Calculated properties

At the DFT (PBEsol) level, the solute element Fe at the (111)-oriented free surface of Pt (Fm3̄m, #225) (unreconstructed vicinal (332) surface, close-packed B-type steps (triangular microfacet), terrace width 12.8 Å, Fe adatom in an fcc hollow site on the terrace, one per 8.3 Å of step length) shows a μ(Fe) of 3.3 Bohr magnetons. According to r2SCAN+rVV10, a C atom (bonded to 3 H and C; one of 8 alike) of intact adsorbed Hf(NEt2)4 on (2×2)-O/Ru(0001) (0.25 ML, hcp hollow) (adsorption density 0.57 nm⁻²) has a bonded C–H distance of 1.09 Å, a d_C-C of 1.53 Å and a height z (z = 0 at the top heavy atom of the adsorbate-free surface) of 6.0 Å. At the r2SCAN meta-GGA level, osmium at the gallium position (OsGa) in CuAu-I ordered As₂GaIn (P4̄m2, #115) (alloy with ordered site occupancies, energetically preferred defect structure taken separately for each charge) (remark: not checked against measurements) shows a relaxation volume of the defect with charge +1, electron chemical potential at the VBM of -1.5 Å3, a relaxation volume for q = +1, EF at the CBM of 13.8 Å3, a linear strain dependence of the formation energy under in-plane biaxial tension on (001), defect charge +1, Fermi level pinned at the valence band edge of -21 meV/% and a strain derivative of the defect formation energy, dE_f/dε, for uniaxial tensile stress along [100] (tetragonal cell axes), q = +1, EF at the VBM of -10 meV/%. According to RPBE//r2SCAN+rVV10, the reaction 1/2 O2(g) → O(surface) on bare Nb(110) following oxygen adsorption, 1.1 × 10¹⁴ cm⁻² O added (cell area 0.92 nm²) (remark: r2SCAN+rVV10 missed its lab check) has an average reaction energy from zero to this coverage of -4.42 eV. According to LAK on r2SCAN geometries, an O atom (bonded to 2 Ga and 1 Zn; 3.87 Å from the defect) at an O vacancy (charge +2; the missing O was bonded to 3 Ga; nearest metals Ga at 1.9 Å, Ga at 2.1 Å, Ga at 2.4 Å, Ga at 3.3 Å and Ga at 3.3 Å) in In-Ga-Zn oxide (amorphous, 1:3:2 metal atomic ratio) (remark: such values missed their lab check; a learned potential made the glass; includes a lasting rearrangement of the glass) has a ¹⁷O C_Q of 5.20 MHz. At the RPBE//r2SCAN+rVV10 level, the reaction H* + H* → H2(g) (recombinative desorption) at two top atoms that face each other across a trough (Ga-H and N-H) on otherwise clean GaN(10-10) (1.32 nm² cell) (remark: r2SCAN+rVV10 missed its lab check on barriers) shows a ΔE‡ of 1.35 eV, a reverse activation barrier measured from the adsorbed final state of 0.19 eV and an energetic span of the reaction path, desorption included (largest rise from any state to a later one) of 1.35 eV. At the harmonic transition-state theory on rev-vdW-DF2 level, NH₃* + F* → NH₂* + HF* on Al/Cu-terminated θ-CuAl₂(101) (remark: this method missed its lab check on barriers; a lower minimum lies just before the saddle) shows a common logarithm of the rate constant of the forward reaction in s⁻¹ per site, at 200 °C and unit coverages of -1.2, a common logarithm of the rate constant of the forward reaction in s⁻¹ per site, at 300 °C and unit coverages of 1.2 and a common logarithm of the rate constant of the forward reaction in s⁻¹ per site, at 400 °C and unit coverages of 2.9. According to r2SCAN on r2SCAN+rVV10 geometries, an O atom (in C4H11O3Si; bonded to H and Si) of the adsorbed product of the step O-Si(OEt)3* + H2O → O-Si(OH)(OEt)2* + EtOH (earlier: Si(OEt)4 binds at O-H and loses OEt as EtOH) on hydroxylated monoclinic HfO2(-111), with 2.3 terminal OH and 2.3 bridging OH per nm² (coverage 0.76 per nm²) (remark: the product may have lower forms) has a Bader atomic charge q(O) in the electronic ground state of -1.44 e, a q_Bader(O) with the core hole (hole charge included) of -0.84 e and an adsorbate Bader electron gain in the core-hole state (overstates charge transfer) of 0.16. According to r2SCAN+rVV10//rev-vdW-DF2, the Al(CH₃CH(CH₂)CH₃)Cl₂ adsorbate on the Al-terminated ZrAl₃(110) surface (D0₂₃ structure) (remark: the same calculation in rev-vdW-DF2 missed its lab check on binding energies) has a ΔG of adsorption at 200 °C and a pressure of 10 Pa, harmonic adsorbate model of -0.79 eV, a ΔG of adsorption at 300 °C and a pressure of 10 Pa, harmonic adsorbate model of -0.51 eV and a ΔG of adsorption at 400 °C and a pressure of 10 Pa, harmonic adsorbate model of -0.23 eV. According to r2SCAN meta-GGA, wurtzite GaN doped with 33.3% Lu on the cation sites (ε = 0% (biaxial), (0001) film, Ga₃₂Lu₁₆N₄₈ SQS supercell, collective wurtzite-to-wurtzite inversion via the layered-hexagonal geometry) (remark: not checked against measurements) has a ferroelectric switching barrier of 342.1 meV per formula unit, a reaction energy of polarization switching, E_final − E_initial, without dopant rearrangement of 1.6 meV per formula unit and a spontaneous polarisation along c, taken as half the switched charge of 111.4 μC/cm². At the ωB97M-V/SMD//B3LYP-D4 with no outer waters and a literature proton hydration energy level, the aqueous equilibrium [Ce(H3SiO4)2(H2O)6]⁺ ⇌ [Ce(H3SiO4)2(OH)(H2O)4] + H2O + H⁺ (ligand, in any protonation state: silicate) (remark: this method missed its lab check; the method's mean absolute error on like measurements is 4.1 log units) shows a pKa value at 25 °C of 9.6 and a standard Gibbs free energy of reaction at 25 °C of 54.7 kJ mol⁻¹. According to r2SCAN molecular dynamics, one impact of a neutral 5 eV H atom on bare (100)-oriented TiN surface (0° (normal) incidence, 1.08 Å from N at the surface top and 1.12 Å from Ti 0.2 Å below the top, 0 K, depth below the topmost host atom, negative for positions above it) (remark: the total energy wasn't well conserved; one trajectory, not a mean; leaves out the loss to the electrons, which may be larger) has a slab kinetic energy at 71.2 fs of 0.88 eV.